LiSrP (space group P-6m2), +2.4% biaxial strain in the (11-20) plane | sX-LDA | calculated electronic band gap 0.9 eV
Ta3Cr (space group P4/mmm) | HISS | calculated electronic band gap 0.0 eV